Calculated properties

Mg4Ga2N (#141) was studied in r²SCAN, where its volumetric mass density equals 3.71 g/cc, its decomposition energy ΔE_d (compound minus competing phases) equals -3 meV atom⁻¹, its atomisation energy per atom equals 2.92 eV per atom and its Fermi-level density of states equals 0.11 per eV per atom.
Cs3Hg6Tl (#166) was studied in r²SCAN, where its magnetic moment equals 0.00 μB per atom.
WO3 (P21/c) was studied in HSE06, where its calculated bandgap energy equals 3.11 eV. Experiment gives WO3 (monoclinic, P21/c) a band gap of 2.8 eV.
Within r²SCAN, rhombohedral Ni3C is found to have an E_f of 0.08 eV per atom. Experiment gives Ni3C (hexagonal, R-3c) a formation enthalpy of 0.0933 eV/atom (298 K).
Sr3Zn4 (Immm) was studied in r²SCAN, where its shear modulus of elasticity equals 10 GPa and its Young's modulus equals 27 GPa.
Within r²SCANh, Ba3SeO6 (#148) is found to have a calculated minimum direct band gap of 4.56 eV, a calculated band-gap energy (incl. SOC) of 4.56 eV, a volumetric mass density of 6.21 g/cc and a decomposition energy ΔE_d (compound minus competing phases) of 6 meV atom⁻¹.
Within r²SCAN, HfFe2Si2 (#57) is found to have a maximum local magnetic moment of 2.11 μB, a saturation magnetic polarisation J_s of 0.00 T, an absolute value of the spin polarization at E_F of 0.00 % and a magnetic energy difference ΔE = E_other − E_FM (lowest-energy other order) of -57 meV per magnetic atom.
Within r²SCAN, CaIr2GaSi (103) (#129) is found to have an electron work function of 4.18 eV.